First-principles data

Compound & Space group & System & Method & Result \\
\hline
Ta2WMoS8 & Pmm2 & - & r2SCAN+D3(BJ) & near-Fermi-level density of states (DOS, window half-width ≈ 0.4 eV) 0.377 states/eV per atom \\
InP & - & (110) film, about 8 Å thick, with As for the outermost P & PBE & valence band maximum below the vacuum level 4.94 eV \\